First-principles data

- (MeCp)Ir(CHD)–purge–N$_2$O–purge sequence for thermal ALD of Ir on Ir(111), doses: 10 Pa for 2 s then 100 Pa for 10 s, with 5 s purges, chd: 1,3-cyclohexadiene: a mean-field microkinetic model on rev-vdW-DF2 (worse than guessing on published processes) (remark: this model missed its lab check; the model has no sink for the precursor's carbon, so any that stays limits growth; self-limited growth, with solid C favoured; not yet steady) net number of Ir atoms deposited per unit area per cycle at 200 °C 0.33 atoms/nm²
- thermal ALD of IrSi on Si-terminated IrSi(011) (axes b < a < c) from Ir(CH2CHCH2)(CO)3, then SiH4, doses: 10 Pa for 2 s then 100 Pa for 10 s, with 5 s purges: a mean-field microkinetic model on rev-vdW-DF2 (worse than guessing on published processes) (remark: this model missed its lab check; growth from the precursor alone may be false; the model has no sink for the precursor's carbon, so any that stays limits growth; no growth of IrSi, with solid SiC favoured; that may be false, as this functional puts deposition too far uphill; not yet steady) net number of Ir atoms deposited per unit area per cycle at 200 °C 0.085 atoms/nm², net number of Si atoms deposited per unit area per cycle at 200 °C 0.14 atoms/nm²